According to DFT-HSE06, the neutral point defect V(B) in YPt6B2 (P6/mmm, hexagonal) (supercell size: 54 atoms) has a density of states within about 0.4 eV of the Fermi level of 0.273 states/eV per atom.
At the DFT (LDA) level, the neutral point defect Ca(i) in Ca3Cu2O4Br2 (I4/mmm, tetragonal) (supercell size: 33 atoms) shows a density of states within about 0.4 eV of the Fermi level of 0.121 states/eV per atom.
According to r2SCAN+SOC, the neutral point defect V(Al) (site 1 of 3) in SrY2Al9 (R-3m, rhombohedral) (supercell size: 48 atoms) has a density of states within about 0.4 eV of the Fermi level of 0.422 states/eV per atom.
At the DFT-PBEsol level, the point defect Mn(Co) in RhCoZnSn (F-43m, cubic) (dopant: Mn, 25%) (remark: doubtful) shows a lattice constant a of 6.096 Å, a mean distance from the doped site to its 8 nearest neighbours of 2.664 Å and a change in volume per atom of 1.548 %.
According to DFT-r2SCAN, a (001)-oriented MgHgO2 surface (C2/c, monoclinic) (10.7 Å slab) has an electron affinity of 3.39 eV.
At the HISS level, cubic CaZrF6 shows a calculated band gap of 10.52 eV.
According to DFT-r2SCAN, a (010)-oriented Cd2Hg2STe3 surface (Cm, monoclinic) (11.2 Å slab) has an electron affinity of 4.45 eV.
According to DFT-PBEsol, Hf4TiN5 (I4/m) has a density of states within about 0.2 eV of the Fermi level of 0.365 states/eV per atom.
At the optPBE-vdW level, Al4PAsBiSb (Pm, monoclinic) (remark: doubtful: it includes the strain energy of another functional's geometry) shows a formation energy of -0.29 eV/atom.
According to DFT-r2SCAN, Be3Zn3SiGe5As12 (C2) (remark: doubtful) has a mean electron effective mass of 0.20 m_e.
According to DFT-PBEsol, the neutral point defect Hg(Te) (next to 3 Cd and 1 Hg) in Cd5HgS4Te2 (P1, triclinic) (24-atom supercell, referenced to the pure elements) has a formation energy of 1.71 eV.
At the DFT-HSE06 level, a (0001)-oriented Mg3YZn3 surface (P63/m, hexagonal) (11.4 Å slab) shows a work function of 3.78 eV.